crystal  symmetry  case  method  semilocal ionisation potential IP = E$_{vac}$ − E$_V$ [eV]  electron affinity (semilocal DFT) [eV]
trigonal InSnF$_3$(0001) surface  P$\bar{3}$  against: Si  r2SCAN+rVV10  5.40  2.84
ThW2O8  I4/m  (101) surface, against: GaAs  r2SCAN+rVV10  9.16  4.72
chalcopyrite cadmium silicon phosphide(110) surface  -  -  r2SCAN+rVV10  5.58  4.05
tetragonal InOCl (indium oxychloride)  P4/nmm  (001) facet  r2SCAN+rVV10  8.56  7.76